RbSe2Br6 (space group C2/c)
functional: r²SCAN+rVV10
Rb-site Vzz: 2.25 ×10²¹ V/m²
EFG asymmetry parameter η at the Rb site: 0.15
absolute value of the nuclear quadrupole coupling constant of rubidium: 7.26 MHz
highest ν_NQR(Rb): 3.64 MHz
Se-site Vzz: -72.1 ×10²¹ V/m²
EFG asymmetry parameter η at the Se site: 0.04